First-principles data

wurtzite AlN with In on 4.17% of the cation sites and La on 4.17% of the cation sites, stress-free, one quasi-random Al44In2La2N48 cell; DFT-PBEsol (remark: the same calculation in r2SCAN+rVV10 missed its lab check); in-plane optical dielectric constant (perpendicular to c) 4.94; optical dielectric constant along the c-axis 5.12
amorphous phase of InGaZnO₄ (3 K/ps quench), Ga atom (bonded to 4 O at 1.82 to 1.89 Å), defect-free, melt-quenched sample 8; HSE06 on r2SCAN geometries (remark: such values missed their lab check; a learned potential made the glass); NQCC C_Q for Ga-71 18.6 MHz